compound & case & functional & remark & O(film)–Ti(electrode) contacts per unit interface area [per nm²] & shortest contact distance between film O and electrode Ti atoms [Å] & average O–Ti contact length (O in the film, Ti in the electrode) [Å] & Hf(film)–Ti(electrode) contacts per unit interface area [per nm²] & shortest contact distance between film Hf and electrode Ti atoms [Å] & average Hf–Ti contact length (Hf in the film, Ti in the electrode) [Å] \\
\hline
ferroelectric o-phase (Pca21) Hf0.5Zr0.5O2 (001) layer between two grounded Ti-terminated TiN (111) contacts & 8 cation planes thick, ordered alloy, rock-salt TiN strained to fit the film, abrupt single-domain model, polarization counted from cubic fluorite, with 1/2 N added for each outermost cation at its top interface, polarized away from the top interface, at the interface that the polarization points toward & r2SCAN+rVV10 & not checked against measurements; the film became distorted at an interface; the film reconstructed here & 22.7 & 2.08 & 2.18 & 12.6 & 2.87 & 3.27 \\